{"compound": "LiZnSO₄F", "space_group": "C2/c", "method": "HSE", "remark": "without LO-TO splitting", "highest zone-center phonon frequency [cm-1]": 1193}
{"compound": "SrCa₂Ni₃Si₆", "space_group": "C2/m", "method": "r²SCAN", "formation energy [eV/atom]": -0.58}
{"compound": "LaAl2Si2", "space_group": "P-3m1", "system": "+2% biaxial strain in the (0001) plane", "method": "GGA-PBEsol", "lowest optical phonon at the zone centre (negative if imaginary) [cm⁻¹]": 129.0}
{"compound": "Sc₂HfCu₂", "space_group": "P3̄m1", "method": "TM", "volume [Å³/atom]": 19.0}
{"compound": "Na₂InGaSe₄", "space_group": "I4̄", "system": "external pressure of 1 GPa", "method": "r²SCAN", "lowest optical phonon at the zone centre (negative if imaginary) [cm⁻¹]": 53.76}
{"compound": "In₄AlP₄Sb", "space_group": "Imm2", "system": "+1.5% [010] uniaxial strain", "method": "PET-OMAD-S (machine-learned potential)", "remark": "without LO-TO splitting", "highest zone-center phonon frequency [cm-1]": 383}
{"compound": "HfTi₃S₃Se₅", "space_group": "P3m1", "method": "DFT-LDA", "volume [Å³/atom]": 19.7}
{"compound": "NbRhCo₂", "space_group": "P4/mmm", "method": "GGA-PBEsol", "elastic constant C13 [GPa]": 189.2, "elastic constant C33 [GPa]": 406.6, "elastic constant C44 [GPa]": 190.2, "Drude plasma energy (mean over directions) [eV]": 4.842, "Drude plasma energy (in the basal plane) [eV]": 4.774, "Drude plasma energy (along c) [eV]": 4.975}
{"compound": "CsLiSnBr2Cl4", "space_group": "C2", "method": "r²SCAN", "mean electron effective mass [m_e]": 1.17}
{"compound": "HfHgTe₂", "space_group": "R3̄m", "method": "SCAN", "calculated band gap [eV]": 0.00}
{"compound": "BeLiAgGeS₄", "space_group": "I4̄", "method": "PET-MAD-S 1.6 (machine-learned potential)", "shear modulus (Hill average) [GPa]": 26.83, "Young's modulus (Hill average) [GPa]": 69.93, "elastic constant C11 [GPa]": 81.78, "elastic constant C12 [GPa]": 55.05, "elastic constant C13 [GPa]": 41.53, "elastic constant C33 [GPa]": 93.46}
{"compound": "AlBN₂", "space_group": "Pmc2₁", "system": "external pressure of 6 GPa", "method": "r²SCAN", "lowest optical phonon at the zone centre (negative if imaginary) [cm⁻¹]": 264.4, "mean lattice thermal conductivity at 300 K [W/(m K)]": 82.43, "mean lattice thermal conductivity at 300 K with a single isotope of each element [W/(m K)]": 83.99}
{"compound": "zinc sulphide", "space_group": "P6₃mc", "system": "under uniaxial strain of +1% in the [11̄00] direction, other dimensions fixed", "method": "Stillinger-Weber (force field)", "energy relative to the unstrained cell [meV/atom]": 0.622, "uniaxial stress, positive in tension [GPa]": 1.007}
{"compound": "Sc₆InAgZn₄", "space_group": "I4/mmm", "method": "MACE-MPA-0 (machine-learned potential)", "remark": "without LO-TO splitting", "highest zone-center phonon frequency [cm-1]": 193}
{"compound": "GaSi₃C₃N", "space_group": "Pm", "method": "GGA-PBEsol", "calculated band gap [eV]": 2.52}
{"compound": "ScW", "space_group": "P4/nmm", "method": "HSE12s", "volume [Å³/atom]": 19.8}
{"compound": "Er₂BiS₂", "space_group": "I4/mmm", "method": "r²SCAN", "net magnetic moment [μB/atom]": 1.40}
{"compound": "TaNbMo₈", "space_group": "Cmmm", "method": "r²SCAN", "density of states within about 0.2 eV of the Fermi level [states/eV per atom]": 0.450}
{"compound": "Na₃TeF", "space_group": "Pm3̄m", "system": "biaxially strained by -0.8% in the (001) plane", "method": "r2SCAN+D3(BJ)", "energy relative to the unstrained cell [meV/atom]": 0.765, "mean in-plane stress, positive in tension [GPa]": -0.685}
{"compound": "Ag₂CdGeSe₂Te₂", "space_group": "C2", "system": "+0.5% [010] uniaxial strain", "method": "PET-MAD-S 1.6 (machine-learned potential)", "volume [Å³/atom]": 29.2}
{"compound": "Mg₂Cd₂HgTe₅", "space_group": "R3m", "method": "HSEsol+SOC", "calculated band gap [eV]": 0.99}
{"compound": "tin diselenide", "space_group": "I4/mmm", "method": "TM", "remark": "doubtful", "density of states within about 0.2 eV of the Fermi level [states/eV per atom]": 0.673}
{"compound": "SrAg₆F₈", "space_group": "R3̄", "system": "+1.5% [11̄00] uniaxial strain", "method": "r²SCAN", "energy relative to the unstrained cell [meV/atom]": 0.052, "uniaxial stress, positive in tension [GPa]": 0.058}
{"compound": "Pb5C4Ge", "space_group": "I-4m2", "system": "-0.5% biaxial strain in the (001) plane", "method": "r²SCAN", "strain normal to the (001) plane [%]": 0.495}